When P substituting for Se (site 2 of 2) in CdZn4S3Se2 (space group Cm) (1 in 6) is calculated with PET-OMat-S (machine-learned potential), the substitution energy is 1.7 eV.
When Al replacing Si (site 1 of 3) in rhombohedral Ge4Si3C (space group R3m, no. 160) (1 out of 12) is calculated with PET-OMAD-S (machine-learned potential), the substitution energy is -1.2 eV.
We ran PBE+D3 on S replacing N (site 2 of 4) in α-Si3N4 (1 out of 16) (remark: doubtful: it includes the strain energy of another functional's geometry) and found that its substitution energy is 5.9 eV.
We ran DFT (r2SCAN) on F substituting for O (5-fold site) in CaIrO3 (space group Cmcm) (1 in 18) and found that its substitution energy is -0.8 eV.
We ran revPBE+D3(BJ) on Sn replacing Sb in trigonal Ga3As2Sb (space group P3m1, no. 156) (1 out of 4) (remark: doubtful: it includes the strain energy of another functional's geometry) and found that its substitution energy is 0.5 eV.
When Ge replacing Si in fluorite-type CoSi2 (space group Fm-3m, no. 225) (1 out of 16) is calculated with DFT-LDA (remark: doubtful: it includes the strain energy of another functional's geometry), the substitution energy is 0.8 eV.
When Te replacing As in monoclinic Al6AsP2Sb3 (space group Cm, no. 8) (1 out of 4) is calculated with DFT (r2SCAN) (remark: doubtful: it includes the strain energy of another functional's geometry), the substitution energy is 0.9 eV.
We ran rVV10 on P replacing S (site 1 of 2) in rhombohedral In2SeS (space group R3m, no. 160) (1 out of 8) and found that its substitution energy is 1.7 eV.
We ran DFT (r2SCAN) on Nb substituting for Ti in TiTaC (space group Imma) (1 in 8) and found that its substitution energy is 0.3 eV.
When S replacing N (4-fold site) in monoclinic AlBN2 (space group Pm, no. 6) (1 out of 16) is calculated with DFT (PBE) (remark: doubtful: it includes the strain energy of another functional's geometry), the substitution energy is 1.4 eV.
When Cu substituting for Zn in ZnIn2S4 (space group I41/amd) (1 in 4) is calculated with DFT (PBE) (remark: doubtful: it includes the strain energy of another functional's geometry), the substitution energy is 1.7 eV.
We ran MACE-MPA-0 (machine-learned potential) on C replacing N (next to 6 Sc) in tetragonal Sc3InN4 (space group P4/mmm, no. 123) (1 out of 16) and found that its substitution energy is 3.4 eV.